p(2×2) asymmetric-dimer reconstruction of bare Si(100), etch step (*Si)2(*SiBr)SiBr → the surface without it + SiBr2(g) (SiBr2 leaving, with its neighbour's Br; once the site has reacted with 1 Br2), 1.18 nm² surface cell | r²SCAN+rVV10 (remark: it's only for a move to another site; the saddle covers only part of the step; the saddle may be that of another motion) | zero-point correction to the activation barrier: -0.07 eV
clean Ge(001)-2×1, reaction H2O(g) → OH* + H* (dissociative adsorption) at neighbouring atoms of two dimers in one row (bare Ge and bare Ge), 2.56 nm² cell | r²SCAN+rVV10 | ZPE(TS) − ZPE(adsorbed state): -0.16 eV | zero-point energy correction to the transition-state energy relative to the separated reactants: -0.07 eV | zero-point vibrational contribution to ΔE_ads in the pre-reaction state: 0.09 eV | ZPE correction to the reaction energy, separated reactants → product: -0.02 eV
single-silanol-terminated (101) surface of α-cristobalite SiO₂ with a hydroxyl density of 4.9 nm⁻², etch step (*O)3SiF + HBr(g) → (*O)2SiBrF + *OH (HBr breaking the Si-O back bond), 1.63 nm² surface cell | r²SCAN+rVV10 | zero-point vibrational energy (ZPVE) correction to the barrier height from the adsorbed state: 0.06 eV | ZPE correction to the transition-state energy relative to the separated reactants: 0.11 eV | vibrational zero-point correction to ΔE_ads of the unreacted molecule: 0.05 eV | zero-point energy correction to the reaction energy relative to the separated reactants: 0.13 eV
Si₀.₅Ge₀.₅(100)(2×1) with one Cl per dimer atom, etch step Cl2(g) → Cl (held as an anion, near the surface but with no covalent bond to it) + Cl (on the site's own Si and its neighbour Ge), with the surface's Si-Ge parted (the first reaction of Cl2 near the Si-Ge back bond of (*Ge)(*GeCl)(*Si)SiCl), 1.22 nm² surface cell | r²SCAN+rVV10 (remark: one random arrangement of the alloy) | ΔE_ZPE for the barrier measured from the adsorbed state: -0.01 eV | zero-point energy correction to the transition-state energy, relative to the separated reactants: 0.00 eV | change in zero-point energy on adsorption, before reaction: 0.01 eV | ZPE correction to the reaction energy (separated reactants → product): 0.03 eV
otherwise clean GaP(001) with the (2×4) mixed-dimer reconstruction, reaction C2H5* → H* + C2H4(g) (β-hydride elimination; the group's β H atom goes to a surface P atom that is bonded to its site) at the two atoms of one dimer (Ga-C2H5 and bare P), 2.36 nm² surface cell | r²SCAN+rVV10 | zero-point correction to the activation barrier: -0.19 eV | ΔZPE of reaction (to separated products): -0.15 eV
adsorbate-free Pt(111), reaction RuCp2 → Ru(C5H5)* + C5H5* (dissociative adsorption), 1.07 nm² surface cell | r²SCAN+rVV10 (remark: its electronic state is in doubt; the saddle covers only a later part of the step) | zero-point contribution to the forward activation energy, from the start of the path: -0.04 eV | zero-point energy correction to the transition-state energy relative to the separated reactants: -0.09 eV
six-coordinate site of α-AlF₃(01-12), ligand transfer F* + CCl4 → Cl* + CFCl3, which hands Cl to a top Al atom (originally bonded to 6 F), 1.92 nm² surface cell | r²SCAN+rVV10 (remark: the saddle may be that of another motion) | ΔE_ZPE for the barrier measured from the adsorbed state: -0.02 eV | zero-point energy correction to the transition-state energy, relative to the separated reactants: 0.00 eV
unmodified (-111) face of monoclinic-phase HfO₂, etch step PF3(g) → F (on 1 Hf) + PF2 (on 2 Hf and 1 O) (PF3 breaking its P-F bond), 1.31 nm² surface cell | r²SCAN+rVV10 (remark: the path starts from an adduct; the saddle covers only a later part of the step) | ΔE_ZPE for the barrier measured from the adsorbed state: -0.01 eV
AlN(0001) surface with three quarters of its outermost Al atoms capped by NH₂ and the remainder by NH₃, etch step *Al + *NH2 + HF(g) + HF(g) → *Al-F + HF(g) + NH3(g) (HF turning NH2 into NH3, with a second HF as the proton's relay), 1.00 nm² surface cell | r²SCAN+rVV10 (remark: the polar slab has an unscreened field; the saddle covers only a later part of the step) | zero-point correction to the activation barrier (from the start of the path): 0.05 eV | ZPE correction to the transition-state energy relative to the separated reactants: 0.27 eV
hydroxylated α-Al₂O₃ substrate, (0001) face, bridging OH site density 15.3 nm⁻², reaction O-H* + B2H6 → O-B2H5* + H2 (first ligand exchange), 1.37 nm² surface cell | r²SCAN+rVV10 (remark: other bonds change too) | zero-point correction to the activation barrier (from an intermediate): -0.16 eV | zero-point energy correction to the transition-state energy relative to the separated reactants: -0.12 eV | ZPE contribution to the overall reaction energy, with reactants and products both at infinite separation: -0.22 eV
otherwise H-covered diamond(001)-2×1, reaction CH3* → CH2* + H* (decomposition of an adsorbed fragment; the group's H moves to a surface C atom that is bonded to its site) at the two atoms of one dimer (C-CH3 and bare C), 1.01 nm² surface cell | r²SCAN+rVV10 | zero-point correction to the activation barrier: -0.16 eV | ΔE_ZPE of the reaction: -0.06 eV
adsorbate-free amorphous InGaZnO₄, etch step CH3Cl(g) → CH3 (on 1 O) + Cl (on 2 Zn) (CH3Cl breaking its C-Cl bond), 1.16 nm² surface cell | r²SCAN+rVV10 (remark: one patch of a glass that a learned potential made) | ΔE_ZPE for the barrier measured from the adsorbed state: -0.01 eV | zero-point energy correction to the transition-state energy, relative to the separated reactants: 0.02 eV | change in zero-point energy on adsorption, before reaction: 0.03 eV | ZPE correction to the reaction energy (separated reactants → product): 0.08 eV
hydroxylated monoclinic-phase ZrO₂ (001), bridging OH site density 7.5 per nm², reaction O-H* + AlMe2(OiPr) → O-AlMe(OiPr)* + CH4 (first ligand exchange), 1.07 nm² surface cell | r²SCAN+rVV10 | ZPE(TS) − ZPE(adsorbed state): -0.09 eV | zero-point energy correction to the transition-state energy relative to the separated reactants: -0.04 eV | zero-point vibrational contribution to ΔE_ads in the pre-reaction state: 0.04 eV | ZPE contribution to the overall reaction energy, with reactants and products both at infinite separation: 0.01 eV
clean anatase TiO₂(101), etch step CH3Cl(g) → CH3 (on 1 O) + Cl (on 1 Ti) (CH3Cl breaking its C-Cl bond), 1.16 nm² surface cell | r²SCAN+rVV10 | ΔE_ZPE for the barrier measured from the adsorbed state: -0.02 eV | zero-point energy correction to the transition-state energy, relative to the separated reactants: 0.02 eV | change in zero-point energy on adsorption, before reaction: 0.04 eV | ZPE correction to the reaction energy (separated reactants → product): 0.05 eV
hydroxylated β-Ga₂O₃(010) with a terminal-OH coverage of 5.8 per nm² and a bridging-OH coverage of 5.8 per nm², reaction O-H* + SnCl4 → O-SnCl3* + HCl (first ligand exchange), 1.37 nm² surface cell | r²SCAN+rVV10 (remark: the saddle covers only part of the step) | ZPE(TS) − ZPE(adsorbed state): -0.07 eV | zero-point energy correction to the transition-state energy relative to the separated reactants: -0.03 eV
H-covered GaN(0001), reaction SiH2(g) + H* → SiH3* (insertion in a surface bond) at a surface Ga atom, H on three top atoms in four, 1.05 nm² cell | r²SCAN+rVV10 | ZPE(TS) − ZPE(adsorbed state): -0.01 eV